GFN1-xTB (tight binding) run on AlGa2PAs2 (No. 44) finished: bulk modulus B = 59 GPa
MACE-MPA-0 (machine-learned potential) run on Li6FeCl8 Suzuki phase finished: bulk modulus B = 32 GPa
SevenNet-l3i5 (machine-learned potential) run on AgCd2FeTe4 (Cm) finished: bulk modulus B = 28 GPa
PET-OMat-S (machine-learned potential) run on Ir2NiSi6 (No. 139) finished: bulk modulus B = 167 GPa
PET-OMat-S (machine-learned potential) run on PrRu3C2 (P6/mmm) finished: bulk modulus B = 240 GPa
GGA-PBEsol run on ordered W0.75Mo0.25O3 (No. 123) finished: bulk modulus B = 241 GPa
PET-OMAD-S (machine-learned potential) run on InGaAlAs3 (No. 44) finished: bulk modulus B = 61 GPa
PET-OMat-S (machine-learned potential) run on TaNbRe2 (C2/m) finished: bulk modulus B = 266 GPa
MACE-MPA-0 (machine-learned potential) run on TaV3C4 (No. 187) finished: bulk modulus B = 224 GPa
PET-OMat-S (machine-learned potential) run on Co3Pd3Ni2 (No. 25) finished: bulk modulus B = 156 GPa
PET-OMat-S (machine-learned potential) run on CGeSi14 (No. 115) finished: bulk modulus B = 91 GPa
SevenNet-0 (machine-learned potential) run on Sn2SiGeO8 (No. 65) finished: bulk modulus B = 217 GPa
PET-OMAD-S (machine-learned potential) run on Hf3Zr3WN7 (I4mm) finished: bulk modulus B = 261 GPa
PET-OMat-S (machine-learned potential) run on Rh2NiCu (No. 8) finished: bulk modulus B = 192 GPa
PET-OMat-S (machine-learned potential) run on Sc7GaN8 (P2/m) finished: bulk modulus B = 194 GPa
SevenNet-l3i5 (machine-learned potential) run on Cu2TlGaS4 (No. 82) finished: bulk modulus B = 67 GPa